{"formula": "YYbAl₂O₆", "sg": "P3̄m1, #164", "xc": "SevenNet-0 (machine-learned potential)", "volume [Å³/atom]": 12.1}
{"formula": "InGa₃Se₂S₂", "sg": "P3m1, #156", "case": "-3% uniaxial strain along [1-100]", "xc": "DFT (LDA)", "volume [Å³/atom]": 22.7}